First-principles data

thiogallate-type cadmium aluminum sulfide by HSE06 hybrid DFT => computed band-gap energy 4.02 eV [lab value: band gap 4.2 eV (tetragonal, approximate)]